Computed values

Compound & Space group & System & Theory & Result \\
\hline
La2RhCo3As4 & C222 & Ru substituting for Co (5-fold site), 1 in 9 & GGA-PBEsol & length of lattice vector a 5.926 Å; length of lattice vector b 5.936 Å; lattice parameter c 9.532 Å; average of the 5 shortest interatomic distances from the doping site 2.437 Å; relative change in mean atomic volume 1.322 % \\
ordered inverse spinel Mg$_{2}$TiO$_{4}$ & - & Te on the Ti site, substitution level 1/4 & HSE & length of lattice vector a 6.027 Å; lattice parameter c 8.537 Å; average of the 6 shortest interatomic distances from the doping site 2.146 Å; relative change in mean atomic volume 3.736 % \\